Calculated properties

Q: What does DFT-PBEsol give for a (110) slab of Zn2Ni3Ti in No. 123 (5.8 Å thick film)?
A: The electronic density of states near the Fermi level (within about 0.2 eV) is 0.598 states/eV per atom.

Q: What does r2SCAN+SOC give for a (110) slab of Ru2WTi3 in No. 123 (6.5 Å thick film) (remark: doubtful: it includes the strain energy of another functional's geometry)?
A: The specific surface energy is 2.87 J/m^2.

Q: What does DFT-r2SCAN give for P at the O position (site 4 of 4) in Sn3GeO8 in No. 47 (1/16 substitution)?
A: The lattice parameter a is 3.211 Å, the lattice constant b is 6.537 Å, the c lattice constant is 7.161 Å, the average nearest-neighbor distance at the 3-coordinate dopant site is 2.172 Å and the ΔV_atom/V_atom is 9.141 %.

Task: estimate the HSE12s result for NbTa4Ti2 in No. 2.
Answer: calculated energy band gap 0.00 eV

Q: What does r2SCAN+D3(BJ) give for a (11-20) slab of Ti4SbN2S in No. 187 (7.9 Å thick film)?
A: The specific surface energy is 2.00 J/m^2.

Q: What does PET-OMAD-S (machine-learned potential) give for a (001) slab of NbScGe in No. 129 (22.1 Å thick film)?
A: The specific surface energy is 0.99 J/m^2.

Q: What does DFT-PBEsol give for Hf at the Sr position in AgAuMgSr in No. 160 (1/13 substitution)?
A: The substitutional energy is 1.65 eV.

Task: estimate the DFT-HSE06 result for a (001)-oriented film of ZrSc2N3 (~10 Å slab cut parallel to {110} of the cubic parent structure, with Y occupying the outermost Sc sites).
Answer: calculated energy band gap 0.00 eV

Q: What does HISS give for a (100) slab of In2Co in No. 70 (7.7 Å thick film)?
A: The electronic density of states near the Fermi level (within about 0.2 eV) is 0.271 states/eV per atom and the highest spin moment of any atom is 1.892 Bohr magnetons.

Task: estimate the SevenNet-l3i5 (machine-learned potential) result for a neutral Pd vacancy (site 2 of 3) in Al3InPd4La2 in No. 21 (supercell size: 30 atoms, reference: pure elements) (remark: doubtful: it relaxed to a cell whose proportions differ from the given one's by over 8%).
Answer: E_form 1.76 eV

Q: What does PET-MAD-S 1.6 (machine-learned potential) give for LiNaN6 in No. 10?
A: The cell volume per atom is 12.4 Å³ per atom.

Q: What does DFT (LDA) give for Na at the Cd position in CdCu2GeS3Se in No. 8 (1/4 substitution)?
A: The calculated largest eigenvalue gap in the neighborhood of the Fermi level is 0.323 eV and the calculated HOMO-LUMO gap is 0.000 eV.

Q: What does optB88-vdW give for LiZnPO4 (lithium zinc phosphate) in No. 82?
A: The hole conductivity effective mass (directional harmonic mean) is 3.056 mₑ.

Task: estimate the DFT-PBEsol result for the (100) surface of Sc5Sb4S in I4/mmm (6.0 Å film).
Answer: calculated energy band gap 0.00 eV

Task: estimate the v2-sregTM result for a (100) slab of Pb3SeTe2 in No. 59 (8.9 Å thick film).
Answer: ionization energy 4.80 eV

Task: estimate the DFT (LDA) result for Sc2Sb in No. 129.
Answer: calculated energy band gap 0.00 eV

Task: estimate the DFT-r2SCAN result for a (110) slab of IrTi3 in No. 225 (4.4 Å thick film).
Answer: specific surface energy 2.04 J/m^2

Task: estimate the DFT-r2SCAN result for Mg2PtSn in P63/mmc.
Answer: cell volume per atom 19.5 Å³ per atom

Q: What does PET-OMat-S (machine-learned potential) give for a neutral C interstitial in Zr8Ga4CN3 in P-3m1 (48-atom cell, from the pure elements)?
A: The E_form is 1.20 eV.

Task: estimate the DFT-r2SCAN result for Zn substituting for Ag in AgCo2GaF8 in Cmmm (1 in 4) (remark: not the ground state).
Answer: total magnetic moment per cell 23 Bohr magnetons and highest spin moment of any atom 2.607 Bohr magnetons

Q: What does DFT-r2SCAN give for a (10-10) slab of FeV3Hf2 in No. 194 (8.9 Å thick film)?
A: The specific surface energy is 2.55 J/m^2.

Q: What does vdW-DF3-opt2 give for a (10-10) slab of AlCu5 in No. 189 (11.5 Å thick film)?
A: The WF is 4.76 eV.

Q: What does DFT-HSE06 give for the (010) surface of Zr2Ti3C5 in Immm (8.9 Å film)?
A: The calculated energy band gap is 0.00 eV.

Task: estimate the MS-B86bl result for SrMg2Ag4 in I4/mmm.
Answer: electronic density of states near the Fermi level (within about 0.4 eV) 0.361 states/eV per atom

Q: What does DFT-PBEsol give for a (100) slab of MnPdLaGe2 in No. 119 (4.2 Å thick film)?
A: The magnetization M is 0.64 μB/atom.

Q: What does BEEF-vdW give for a (010) slab of SnAu2Ba2 in No. 71 (9.6 Å thick film) (remark: doubtful)?
A: The electronic density of states near the Fermi level (within about 0.2 eV) is 0.359 states/eV per atom.

Q: What does DFT-r2SCAN give for Sc2PdAg in P4/mmm?
A: The electronic density of states near the Fermi level (within about 0.4 eV) is 0.737 states/eV per atom.

Task: estimate the DFT-PBEsol result for V3SiGe5 in C2.
Answer: formation energy per atom -0.31 eV atom⁻¹

Q: What does DFT-r2SCAN give for Fe at the Ni position (11-fold site) in SnNi2 in No. 194 (1/24 substitution)?
A: The electronic density of states near the Fermi level (within about 0.4 eV) is 0.594 states/eV per atom, the near-EF spin polarization is -5.49 %, the total magnetic moment per cell is 2.518 Bohr magnetons and the highest spin moment of any atom is 2.452 Bohr magnetons.

Task: estimate the DFT-PBEsol result for a neutral N vacancy (next to 6 Nb) in Nb2Ta3N5 in No. 187 (simulation box of 40 atoms).
Answer: electronic density of states near the Fermi level (within about 0.4 eV) 0.217 states/eV per atom

Q: What does DFT-r2SCAN give for Te substituting for Al in zinc-blende AlP in F-43m (3.7% Te)?
A: The lattice parameter a is 5.504 Å, the average nearest-neighbor distance at the 4-coordinate dopant site is 2.673 Å and the ΔV_atom/V_atom is 1.374 %.

Q: What does DFT-r2SCAN give for the (110) surface of Sc4ZrAg5 in P4/mmm (9.5 Å film)?
A: The average distance from each atom to its closest neighbor is 2.845 Å, the film thickness t from the outermost nuclear positions is 7.386 Å and the minimum atomic pair distance r_min is 2.798 Å.